First-principles data

An O atom (bonded to 3 In and 1 Ga; 2.87 Å from the defect) at interstitial H (charge +1; as a hydroxyl; nearest metals In at 2.6 Å, In at 2.6 Å, In at 2.9 Å, Ga at 3.1 Å and In at 3.1 Å) in amorphous InGaZnO4 of low density (5.24 g/cm³) was studied in r²SCAN (remark: such values missed their lab check; a learned potential made the glass), where its oxygen-17 quadrupolar coupling C_Q equals 2.21 MHz and its electric-field-gradient (EFG) asymmetry η equals 0.38.